r²SCAN molecular dynamics gives a knocked-on tellurium atom in antimony tritelluride (tetradymite structure, primary knock-on with 6 Sb bonds, 140 atoms at 0 K, r2SCAN+rVV10 cell, initial momentum along [0.07 -1 0.93 0.13], 47° from the nearest bonded neighbour, 1.9 Å impact parameter on the Te atom 4.0 Å ahead, recoil energy 13.1 eV, single run) a potential energy over the perfect crystal's (at 80.19 fs) of 7.07 eV, a potential energy over the perfect crystal's (at 120 fs) of 7.89 eV, a potential energy over the perfect crystal's (at 176.9 fs) of 9.31 eV, a potential energy over the perfect crystal's (at 266.9 fs) of 9.54 eV, a potential energy over the perfect crystal's (at 394.4 fs) of 9.49 eV and a potential energy over the perfect crystal's (at 589.4 fs) of 7.81 eV.
rev-vdW-DF2 predicts that the reaction AlH(CH3)2* → AlH(CH3)* + CH3* on Al/Ni-terminated NiAl(110) precovered with 3.2 PF3 per nm² (0.94 nm² cell) (remark: this method missed its lab check on clean surfaces' barriers) has an activation barrier from the adsorbed reactant of 0.37 eV, a reverse activation barrier from the separately adsorbed products of 0.49 eV, an energy of the transition state relative to the gas-phase reactant of -1.24 eV and an energy of the transition state less that on the clean surface, both relative to the gas of 0.16 eV.